First-principles data

We ran PBE+D3 on ordered Mg0.5Cd0.5Se(11-20) surface in P3m1, no. 156 (8.6 Å film) and found that its ionization potential is 6.07 eV.
When Mg2Cs4SbAsI2 in P1, no. 1 is calculated with AM05 (remark: doubtful: it includes the strain energy of another functional's geometry), the energy of mixing ΔE_mix (reference states: Cs2MgAsI and Cs2MgSbI, both in space group Ima2) is -0.543 meV per atom.
When the neutral Bi vacancy (V_Bi) (site 3 of 6) in Bi3Te2Se in P3m1, no. 156 (36-atom cell) is calculated with PBE+D3(BJ), the average nearest-neighbor outward relaxation at the defect site is -0.096 Å and the maximum host-atom displacement Δr_max is 0.233 Å.
When ordered Sn0.25Si0.75(11-20) surface in R3m, no. 160 (6.1 Å film, hydrogen-capped) is calculated with rVV10, the EA is 3.50 eV.
We ran GGA-PBEsol on the (11-20) surface of Ga2PSb in P3m1 (4.1 Å film) and found that its EA is 3.68 eV.
When BiBaLi(10-10) surface in P-62m, no. 189 (7.3 Å film) is calculated with HSE06@PBE, the ionization potential is 3.05 eV.
We ran PET-OMAD-S (machine-learned potential) on the neutral Pd vacancy (V_Pd) in PdPtW in Imm2, no. 44 (under -1.2% of biaxial strain in the (001) plane (on the ordered crystal's own axes), 27-atom cell, from the pure elements) and found that its formation enthalpy is 2.30 eV.
We ran PBE0@PBE on Al2CS(11-20) surface in R3m, no. 160 (8.6 Å film) and found that its calculated min. direct gap is 2.315 eV.
When Fe substituting for Zn (site 2 of 2) in MgZn4O5 in Imm2 (12.5% Fe) is calculated with LDA+U, the net magnetic moment of the simulation cell (spin only) is 4.094 Bohr magnetons and the largest single-site spin moment (m_max) is 3.683 Bohr magnetons.
We ran GGA-PBE on a Sb-on-S substitution (Sb_S) (next to 3 Hg and 1 Zn) in ordered Mg0.25Hg0.25Zn0.5S in P3m1, no. 156 (1 in 16) and found that its length of lattice vector a is 3.982 Å, its lattice parameter c is 13.37 Å, its average of the 4 shortest interatomic distances from the doping site is 2.673 Å and its per-atom volume change ΔV/V0 is 1.881 %.
We ran optB88-vdW on the neutral Ta vacancy (V_Ta) in MoTaS4 in P-6m2, no. 187 (under +1% of biaxial strain in the (0001) plane, 24-atom cell) and found that its electronic density of states near the Fermi level (within about 0.4 eV) is 0.296 states/eV per atom.
We ran GGA-PBEsol on Hf2AgN3(11-20) surface in R-3m, no. 166 (4.9 Å film) and found that its surface energy is 2.23 J/m2.
When AlN (F-43m) is measured, the band gap is 5.34 eV (zincblende). We ran LAK on 3C-AlN and found that its calculated band gap is 4.38 eV.
We ran HSE06@PBE on ordered Ge1.5Si1.5N4 in Pm, no. 6 and found that its calculated width of the largest electronic gap close to EF is 4.537 eV and its calculated E_gap (HOMO-LUMO) is 4.537 eV.
We ran PBE+D3(BJ) on an As-on-Se substitution (As_Se) (site 1 of 3) in Sn4HfS7Se3 in P1, no. 1 (1 in 6) and found that its calculated width of the largest electronic gap close to EF is 0.315 eV and its calculated E_gap (HOMO-LUMO) is 0.000 eV.
When a neutral native Sn interstitial (Sn_i) in SnCs2BrClI4 in I4mm, no. 107 (36-atom cell) is calculated with r²SCAN, the maximum host-atom displacement Δr_max is 0.369 Å.